Calculated properties

When the (010) surface of Ga3AlAs2Bi2 (Cm) (4.3 Å film) is calculated with PET-MAD-S 1.6+D3(BJ) (machine-learned potential), the surface energy is 0.52 J/m2. When a (1 0 0) slab of Cd4ZnTe5 (Imm2) (4.6 Å thick) is calculated with LDA (remark: doubtful: it includes the strain energy of another functional's geometry), the surface energy is 0.36 J/m2. When a (1 1 0) slab of B2 CoFe (8.0 Å thick) is calculated with EAM (force field), the surface energy is 1.75 J/m2. We ran PET-MAD-S 1.6+D3(BJ) (machine-learned potential) on the (111) surface of Cs2SnI6 (Fm-3m) (13.3 Å film) and found that its surface energy is 0.14 J/m2. We ran EAM (force field) on a (10-10) slab of CoNi (R-3m) (3.5 Å thick) and found that its surface energy is 2.17 J/m2. We ran PBEsol on a (1 1 0) slab of Ti2CuAl (Pmmm) (7.0 Å thick) (remark: doubtful: it includes the strain energy of another functional's geometry) and found that its surface energy is 2.08 J/m2. We ran r²SCAN on a (0 0 1) slab of NiNbO4 (P2/c) (7.5 Å thick) and found that its surface energy is 1.26 J/m2. When a (0 1 0) slab of GaAlAs2 (Cm) (8.0 Å thick) is calculated with PET-MAD-S 1.6 (machine-learned potential), the surface energy is 0.76 J/m2. When a (1 1 0) slab of Li2AgPb (F-43m) (7.0 Å thick) is calculated with PBEsol, the surface energy is 0.74 J/m2. When the (010) surface of Li4GeSiS6 (Cm) (5.9 Å film) is calculated with PBEsol (remark: doubtful: it includes the strain energy of another functional's geometry), the surface energy is 0.28 J/m2. We ran PET-MAD-S 1.6 (machine-learned potential) on a (1 1 0) slab of GaAs (12.2 Å thick) and found that its surface energy is 0.67 J/m2. Measurements on it find a surface energy of 0.73 J/m² (single crystal, (110) face, indentation bend fracture). We ran SevenNet-0+D3(BJ) (machine-learned potential) on a (11-20) slab of ZnSiN2 (R-3m) (7.1 Å thick) and found that its surface energy is 2.38 J/m2. We ran SevenNet-l3i5 (machine-learned potential) on a (0 0 1) slab of Sc2AlN3 (Immm) (9.2 Å thick) and found that its surface energy is 2.07 J/m2. We ran PBE on the (11-20) surface of AuCrO2 (R-3m) (7.6 Å film) and found that its surface energy is 1.18 J/m2. We ran LDA on a (0 0 1) slab of Co2SbAsSe2 (P2_1) (5.8 Å thick) (remark: doubtful: it includes the strain energy of another functional's geometry) and found that its surface energy is 1.27 J/m2. When a (0 1 0) slab of Mg2SnO4 (Pbam) (14.7 Å thick) is calculated with SevenNet-l3i5 (machine-learned potential), the surface energy is 0.87 J/m2. When a (10-10) slab of wurtzite AlSb (P6_3mc) (7.5 Å thick) is calculated with AM05 (remark: doubtful: it includes the strain energy of another functional's geometry), the surface energy is 0.52 J/m2. When a (11-20) slab of Ca2N (R-3m) (7.2 Å thick) is calculated with PBE+D3(BJ) (remark: doubtful: it includes the strain energy of another functional's geometry), the surface energy is 0.96 J/m2. We ran PET-MAD-S 1.6 (machine-learned potential) on the (100) surface of TiSi (Cmmm) (12.7 Å film) and found that its surface energy is 1.73 J/m2. When the (0001) surface of hcp Ru (P63/mmc) (6.4 Å film) is calculated with PBE, the surface energy is 2.54 J/m2. We ran PET-OMat-S (machine-learned potential) on a (11-20) slab of TaMoN2 (P6_3/mmc) (5.8 Å thick) and found that its surface energy is 2.13 J/m2. When a (11-20) slab of Si2CGe (R3m) (10.0 Å thick) is calculated with vdW-DF-cx (remark: doubtful: it includes the strain energy of another functional's geometry), the surface energy is 0.61 J/m2. When a (11-20) slab of Zn2SSe (R3m) (5.9 Å thick) is calculated with MACE-MPA-0 (machine-learned potential), the surface energy is 0.38 J/m2. When a (1 1 0) slab of body-centered cubic Sr (13.2 Å thick) is calculated with PW91 (remark: doubtful: it includes the strain energy of another functional's geometry), the surface energy is 0.36 J/m2.